Relaxed structures from a DFT study of NiCl adsorbed on Ni-terminated δ-Ni2Si(100) (axes b < a < c) precovered with 7.6 CH3 per nm²

They can include metastable forms and reference structures, such as a clean host or a free molecule. Learned potentials proposed many of the starting structures, and made any amorphous part.

A slab (C8ClH24Ni49Si24), relaxed in rev-vdW-DF2 with the first 32 atoms held:
106
Lattice="10.2355 0 0 -0.551 10.2207 0 0 0 22.5" pbc="T T F"
Ni 0.311 1.679 6
Ni 7.85 4.234 6
Ni 5.154 6.789 6
Ni 2.457 9.344 6
Ni 4.737 0.949 6.646
Ni 2.041 3.504 6.646
Ni 9.58 6.059 6.646
Ni 6.883 8.614 6.646
Si 9.008 0.055 6.872
Si 6.311 2.61 6.872
Si 3.615 5.165 6.872
Si 0.918 7.72 6.872
Si 2.542 1.332 7.232
Si -0.155 3.887 7.232
Si 7.384 6.443 7.232
Si 4.687 8.998 7.232
Ni 8.507 2.226 7.459
Ni 5.81 4.782 7.459
Ni 3.114 7.337 7.459
Ni 0.417 9.892 7.459
Ni 6.777 0.401 8.104
Ni 4.081 2.956 8.104
Ni 1.384 5.511 8.104
Ni 8.923 8.067 8.104
Ni 0.762 2.154 8.508
Ni 8.3 4.709 8.508
Ni 5.604 7.264 8.508
Ni 2.907 9.819 8.508
Ni 9.268 0.329 9.154
Ni 6.571 2.884 9.154
Ni 3.874 5.439 9.154
Ni 1.178 7.994 9.154
Si 5.005 1.205 9.317
Si 9.82 6.34 9.325
Si 7.123 8.865 9.447
Si 2.294 3.771 9.453
Si 8.802 2.442 9.747
Si 0.611 10.195 9.75
Si 6.062 5.029 9.777
Si 3.346 7.601 9.774
Ni 2.826 1.601 9.916
Ni 0.099 4.187 9.924
Ni 7.614 6.657 10.025
Ni 4.89 9.237 10.015
Ni 7.141 0.799 10.505
Ni 9.301 8.449 10.51
Ni 4.499 3.416 10.585
Ni 1.821 5.955 10.575
Ni 0.58 1.956 10.989
Ni 8.014 4.157 11.015
Ni 5.275 6.921 11.013
Ni 2.361 9.504 11.012
Ni 4.708 0.935 11.559
Ni 9.582 6.032 11.575
Ni 6.978 8.72 11.743
Ni 2.141 3.585 11.795
Si 6.466 2.561 11.956
Si 3.678 5.242 12.027
Si 0.857 7.853 11.978
Ni 8.712 1.852 12.06
Ni 5.897 4.787 12.133
Ni 3.114 7.436 12.125
Ni 0.036 10.067 12.069
Si 2.543 1.307 12.389
Si -0.161 3.879 12.394
Si 7.442 6.507 12.405
Si 4.755 9.067 12.404
Ni 1.359 5.724 12.938
Ni 6.729 0.529 12.969
Ni 4.36 2.881 12.957
Ni 9.034 8.036 12.975
Si 8.351 10.175 13.434
H 5.933 4.872 13.996
C 6.705 5.69 14.003
H 3.22 7.466 13.977
C 3.973 8.302 14.007
Ni 3.023 4.543 14.064
C 2.28 0.841 14.237
C 9.587 3.619 14.239
H 8.615 3.106 14.312
H 1.24 10.078 14.321
H 7.538 5.262 14.571
H 6.237 6.5 14.578
H 4.811 7.897 14.591
H 3.483 9.109 14.561
H 1.66 1.603 14.727
H 0.118 3.017 14.745
H 0.848 6.265 14.659
H 3.244 0.808 14.763
H 9.507 4.584 14.757
C 6.281 0.486 14.879
C 8.976 7.606 14.89
H 5.198 0.607 14.985
C 1.728 5.656 15.013
H 9.123 6.527 15.016
Cl 4.346 3.243 15.175
C 9.271 0.36 15.271
H 6.779 1.349 15.344
H 8.027 7.881 15.371
H -0.434 8.143 15.381
H 6.045 9.779 15.376
H 0.092 0.185 15.506
H 9.025 1.404 15.494
H 2.365 6.372 15.559
H 1.311 4.919 15.717
H 8.117 9.946 15.93

A slab (C8ClH24Ni49Si24), relaxed in rev-vdW-DF2 with the first 32 atoms held:
106
Lattice="10.2355 0 0 -0.551 10.2207 0 0 0 22.5" pbc="T T F"
Ni 0.311 1.679 6
Ni 7.85 4.234 6
Ni 5.154 6.789 6
Ni 2.457 9.344 6
Ni 4.737 0.949 6.646
Ni 2.041 3.504 6.646
Ni 9.58 6.059 6.646
Ni 6.883 8.614 6.646
Si 9.008 0.055 6.872
Si 6.311 2.61 6.872
Si 3.615 5.165 6.872
Si 0.918 7.72 6.872
Si 2.542 1.332 7.232
Si -0.155 3.887 7.232
Si 7.384 6.443 7.232
Si 4.687 8.998 7.232
Ni 8.507 2.226 7.459
Ni 5.81 4.782 7.459
Ni 3.114 7.337 7.459
Ni 0.417 9.892 7.459
Ni 6.777 0.401 8.104
Ni 4.081 2.956 8.104
Ni 1.384 5.511 8.104
Ni 8.923 8.067 8.104
Ni 0.762 2.154 8.508
Ni 8.3 4.709 8.508
Ni 5.604 7.264 8.508
Ni 2.907 9.819 8.508
Ni 9.268 0.329 9.154
Ni 6.571 2.884 9.154
Ni 3.874 5.439 9.154
Ni 1.178 7.994 9.154
Si 4.983 1.207 9.283
Si 2.295 3.764 9.311
Si 9.824 6.309 9.276
Si 7.125 8.874 9.282
Si 3.358 7.615 9.736
Si 0.672 10.173 9.75
Si 8.768 2.48 9.751
Si 6.038 5.048 9.8
Ni 0.098 4.143 9.941
Ni 7.618 6.695 9.916
Ni 2.788 1.589 9.962
Ni 4.936 9.248 9.967
Ni 7.219 0.85 10.511
Ni 9.354 8.562 10.546
Ni 4.482 3.418 10.556
Ni 1.858 5.961 10.559
Ni 7.906 4.229 11.007
Ni 0.299 1.701 11.087
Ni 5.083 6.861 11.09
Ni 2.467 9.385 11.093
Ni 4.744 0.942 11.511
Ni 2.026 3.462 11.546
Ni 9.541 6.022 11.506
Ni 6.915 8.582 11.529
Si 0.894 7.702 11.762
Si 6.27 2.562 11.938
Si 8.985 0.029 11.995
Si 3.539 5.121 12.094
Ni 5.775 4.738 12.226
Si 2.575 1.301 12.326
Si -0.187 3.834 12.323
Si 7.368 6.435 12.257
Si 4.702 8.968 12.335
Ni 8.43 2.195 12.439
Ni 0.369 9.892 12.525
Ni 3.036 7.335 12.564
Ni 6.821 0.398 12.885
Ni 1.324 5.482 12.891
Ni 8.966 8.024 12.921
Ni 4.119 3.019 13.036
H 6.172 4.797 14.04
C 6.836 5.7 13.973
Ni 0.881 7.761 13.956
C 3.269 1.315 14.205
C 0.341 4.153 14.234
C 5.306 9.256 14.231
H 3.297 0.219 14.296
C 0.53 0.168 14.422
H 0.586 1.262 14.435
C 7.909 2.185 14.386
H 7.77 5.373 14.447
H 4.305 1.632 14.456
H 5.566 8.232 14.523
H 6.222 9.841 14.542
H 0.724 3.183 14.578
H 7.731 3.25 14.585
H 1.111 4.905 14.597
H 6.348 6.469 14.585
H 8.348 7.9 14.64
H 7.026 1.665 14.797
C 4.098 4.034 14.76
H 9.659 4.401 14.783
H 4.193 5.124 14.78
H 4.472 9.604 14.85
H 9.219 10.096 14.772
H 2.583 1.729 14.949
H 8.791 1.839 14.938
Cl 2.801 7.389 14.907
C 9.395 7.531 14.903
H 0.737 9.981 15.109
H 3.132 3.766 15.213
H 9.286 6.494 15.241
H 4.916 3.59 15.355
H 9.676 8.175 15.752

A slab (C8ClH24Ni49Si24), relaxed in rev-vdW-DF2 with the first 32 atoms held:
106
Lattice="10.2355 0 0 -0.551 10.2207 0 0 0 22.5" pbc="T T F"
Ni 0.311 1.679 6
Ni 7.85 4.234 6
Ni 5.154 6.789 6
Ni 2.457 9.344 6
Ni 4.737 0.949 6.646
Ni 2.041 3.504 6.646
Ni 9.58 6.059 6.646
Ni 6.883 8.614 6.646
Si 9.008 0.055 6.872
Si 6.311 2.61 6.872
Si 3.615 5.165 6.872
Si 0.918 7.72 6.872
Si 2.542 1.332 7.232
Si -0.155 3.887 7.232
Si 7.384 6.443 7.232
Si 4.687 8.998 7.232
Ni 8.507 2.226 7.459
Ni 5.81 4.782 7.459
Ni 3.114 7.337 7.459
Ni 0.417 9.892 7.459
Ni 6.777 0.401 8.104
Ni 4.081 2.956 8.104
Ni 1.384 5.511 8.104
Ni 8.923 8.067 8.104
Ni 0.762 2.154 8.508
Ni 8.3 4.709 8.508
Ni 5.604 7.264 8.508
Ni 2.907 9.819 8.508
Ni 9.268 0.329 9.154
Ni 6.571 2.884 9.154
Ni 3.874 5.439 9.154
Ni 1.178 7.994 9.154
Si 4.984 1.206 9.279
Si 2.296 3.763 9.3
Si 9.82 6.313 9.27
Si 7.124 8.873 9.287
Si 3.36 7.615 9.742
Si 0.676 10.173 9.742
Si 8.766 2.476 9.768
Si 6.039 5.05 9.796
Ni 0.101 4.147 9.919
Ni 7.615 6.697 9.928
Ni 2.79 1.589 9.958
Ni 4.935 9.247 9.975
Ni 7.209 0.834 10.513
Ni 9.356 8.566 10.548
Ni 4.481 3.42 10.553
Ni 1.857 5.963 10.557
Ni 7.912 4.244 11.005
Ni 0.324 1.696 11.083
Ni 5.097 6.865 11.097
Ni 2.466 9.391 11.096
Ni 4.752 0.934 11.511
Ni 2.033 3.473 11.533
Ni 9.547 6.039 11.5
Ni 6.909 8.605 11.541
Si 0.896 7.71 11.76
Si 6.265 2.569 11.905
Si 9 0.032 11.984
Si 3.549 5.126 12.084
Ni 5.781 4.738 12.232
Si 2.58 1.309 12.322
Si -0.173 3.852 12.282
Si 7.369 6.443 12.272
Ni 8.456 2.215 12.374
Si 4.715 8.981 12.357
Ni 3.034 7.335 12.549
Ni 0.376 9.897 12.544
Ni 1.328 5.482 12.892
Ni 8.963 8.037 12.928
Ni 6.881 0.489 12.951
Ni 4.116 3.026 13.029
H 6.204 4.768 14.042
C 6.874 5.667 13.986
Ni 0.879 7.754 13.953
C 3.27 1.325 14.202
C 0.314 4.148 14.213
C 5.261 9.215 14.236
H 3.293 0.23 14.295
H 8.309 2.676 14.284
C 0.511 0.201 14.427
H 0.527 1.297 14.435
C 7.644 1.783 14.386
H 7.814 5.312 14.427
H 4.306 1.64 14.455
H 5.546 8.197 14.529
H 6.159 9.827 14.537
H 0.679 3.175 14.565
H 1.096 4.888 14.584
H 6.409 6.423 14.633
H 8.35 7.922 14.645
H 6.713 2.178 14.823
C 4.09 4.048 14.751
H 9.633 4.418 14.755
H 4.205 5.136 14.768
H 9.214 10.096 14.784
H 2.581 1.744 14.942
Cl 2.786 7.354 14.903
C 9.397 7.548 14.909
H 4.432 9.554 14.866
H 8.15 1.123 15.103
H 0.731 10.039 15.111
H 3.115 3.798 15.195
H 9.28 6.515 15.256
H 4.891 3.595 15.361
H 9.685 8.198 15.752

A slab (C8ClH24Ni49Si24), relaxed in rev-vdW-DF2 with the first 32 atoms held:
106
Lattice="10.2355 0 0 -0.551 10.2207 0 0 0 22.5" pbc="T T F"
Ni 0.311 1.679 6
Ni 7.85 4.234 6
Ni 5.154 6.789 6
Ni 2.457 9.344 6
Ni 4.737 0.949 6.646
Ni 2.041 3.504 6.646
Ni 9.58 6.059 6.646
Ni 6.883 8.614 6.646
Si 9.008 0.055 6.872
Si 6.311 2.61 6.872
Si 3.615 5.165 6.872
Si 0.918 7.72 6.872
Si 2.542 1.332 7.232
Si -0.155 3.887 7.232
Si 7.384 6.443 7.232
Si 4.687 8.998 7.232
Ni 8.507 2.226 7.459
Ni 5.81 4.782 7.459
Ni 3.114 7.337 7.459
Ni 0.417 9.892 7.459
Ni 6.777 0.401 8.104
Ni 4.081 2.956 8.104
Ni 1.384 5.511 8.104
Ni 8.923 8.067 8.104
Ni 0.762 2.154 8.508
Ni 8.3 4.709 8.508
Ni 5.604 7.264 8.508
Ni 2.907 9.819 8.508
Ni 9.268 0.329 9.154
Ni 6.571 2.884 9.154
Ni 3.874 5.439 9.154
Ni 1.178 7.994 9.154
Si 4.985 1.21 9.312
Si 9.825 6.321 9.345
Si 7.123 8.863 9.348
Si 2.302 3.764 9.433
Si 8.786 2.485 9.761
Si 6.049 5.034 9.761
Si 3.339 7.602 9.779
Si 0.651 10.151 9.771
Ni 2.8 1.59 9.963
Ni 0.111 4.155 9.982
Ni 7.614 6.671 10.006
Ni 4.913 9.255 9.986
Ni 7.202 0.86 10.505
Ni 9.33 8.495 10.544
Ni 4.482 3.416 10.584
Ni 1.838 5.937 10.589
Ni 0.445 1.761 10.992
Ni 7.97 4.289 10.964
Ni 5.196 6.888 10.963
Ni 2.447 9.451 11.023
Ni 4.759 0.925 11.559
Ni 9.573 6.079 11.614
Ni 6.868 8.569 11.615
Ni 2.096 3.431 11.759
Si 8.926 0.004 11.896
Si 6.35 2.584 11.956
Si 0.888 7.74 12.019
Ni 5.855 4.832 12.105
Si 3.594 5.137 12.103
Ni 8.551 2.202 12.175
Ni 3.114 7.361 12.201
Ni 0.325 9.912 12.287
Si -0.118 3.923 12.356
Si 7.485 6.532 12.444
Si 4.743 9.028 12.415
Si 2.659 1.238 12.457
Ni 6.811 0.446 12.895
Ni 4.34 2.909 12.986
Ni 1.359 5.602 12.955
Ni 9.058 8.137 13.121
H 5.741 5.03 13.918
H 0.32 0.62 14.009
H 8.681 2.359 14.035
C 9.474 3.166 14.027
C 6.665 5.669 13.966
H 3.261 7.441 14.069
C 4.06 8.237 14.053
Ni 2.991 4.471 14.177
C 9.667 9.811 14.258
C 2.76 0.874 14.366
H 0.108 2.732 14.541
H 7.393 5.047 14.497
H 1.895 10.059 14.544
H 9.048 3.977 14.634
H 0.632 5.973 14.627
H 6.344 6.489 14.623
H 4.923 7.786 14.557
H 3.782 1.003 14.732
H 3.66 9.055 14.663
H 8.659 9.953 14.668
C 6.728 0.321 14.837
H 2.107 1.554 14.933
C 8.919 7.327 14.936
C 1.549 5.459 15.034
H 8.85 6.237 14.964
H 0.101 9.414 15.023
H 5.71 0.502 15.208
H 7.391 1.101 15.248
Cl 4.528 3.358 15.221
H 6.517 9.551 15.178
H 8.03 7.764 15.418
H 9.811 7.631 15.498
H 2.068 6.221 15.638
H 1.154 4.662 15.688

A slab (C8H24Ni48Si24), relaxed in rev-vdW-DF2 with the first 32 atoms held:
104
Lattice="10.2355 0 0 -0.551 10.2207 0 0 0 22.5" pbc="T T F"
Ni 0.311 1.679 6
Ni 7.85 4.234 6
Ni 5.154 6.789 6
Ni 2.457 9.344 6
Ni 4.737 0.949 6.646
Ni 2.041 3.504 6.646
Ni 9.58 6.059 6.646
Ni 6.883 8.614 6.646
Si 9.008 0.055 6.872
Si 6.311 2.61 6.872
Si 3.615 5.165 6.872
Si 0.918 7.72 6.872
Si 2.542 1.332 7.232
Si -0.155 3.887 7.232
Si 7.384 6.443 7.232
Si 4.687 8.998 7.232
Ni 8.507 2.226 7.459
Ni 5.81 4.782 7.459
Ni 3.114 7.337 7.459
Ni 0.417 9.892 7.459
Ni 6.777 0.401 8.104
Ni 4.081 2.956 8.104
Ni 1.384 5.511 8.104
Ni 8.923 8.067 8.104
Ni 0.762 2.154 8.508
Ni 8.3 4.709 8.508
Ni 5.604 7.264 8.508
Ni 2.907 9.819 8.508
Ni 9.268 0.329 9.154
Ni 6.571 2.884 9.154
Ni 3.874 5.439 9.154
Ni 1.178 7.994 9.154
Si 5 1.202 9.328
Si 2.286 3.768 9.324
Si 9.823 6.333 9.341
Si 7.139 8.871 9.466
Si 8.765 2.446 9.76
Si 6.054 5.03 9.794
Si 3.351 7.592 9.795
Si 0.619 10.165 9.759
Ni 2.805 1.596 9.921
Ni 0.087 4.162 9.926
Ni 7.619 6.665 10.021
Ni 4.905 9.226 10.001
Ni 7.131 0.796 10.511
Ni 1.802 5.982 10.538
Ni 9.321 8.437 10.518
Ni 4.514 3.408 10.554
Ni 0.463 1.846 10.995
Ni 7.943 4.208 11.03
Ni 5.287 6.905 11.018
Ni 2.409 9.439 11.035
Ni 4.702 0.909 11.558
Ni 2.033 3.556 11.573
Ni 9.618 5.996 11.597
Ni 6.993 8.687 11.761
Si 6.344 2.556 12.013
Si 3.584 5.131 12.049
Si 0.892 7.757 12.049
Ni 8.591 1.966 12.075
Ni 0.188 9.968 12.114
Ni 5.793 4.752 12.223
Ni 3.143 7.356 12.182
Si 2.47 1.303 12.304
Si -0.192 3.846 12.371
Si 7.436 6.441 12.409
Si 4.76 9.038 12.401
Ni 4.082 2.907 12.863
Ni 6.747 0.513 12.96
Ni 1.505 5.585 12.959
Ni 9.048 7.994 12.957
Si 8.426 10.21 13.313
C 6.687 5.689 14.046
C 3.973 8.344 14.038
H 5.889 4.88 14.055
H 3.236 7.498 14.06
C 2.846 1.752 14.193
C 9.655 3.667 14.253
H 8.647 3.241 14.383
H 3.633 2.526 14.525
H 3.457 9.182 14.525
H 1.912 2.119 14.635
H 7.519 5.259 14.617
H 6.24 6.525 14.599
H 3.156 0.827 14.698
H 0.147 3.002 14.733
H 4.814 8.011 14.663
H 9.696 4.642 14.758
C 2.114 5.46 14.81
C 6.367 0.588 14.884
C 9.167 7.532 14.858
H 5.288 0.71 15.036
H 3.189 5.598 14.995
H 9.387 6.465 14.98
C 9.459 0.379 15.132
H 0.316 0.301 15.238
H 1.827 4.468 15.188
H 6.891 1.46 15.302
H 1.549 6.242 15.348
H -0.245 8.12 15.289
H 9.137 1.383 15.426
H 8.226 7.77 15.376
H 6.152 9.9 15.405
H 8.446 9.879 15.819
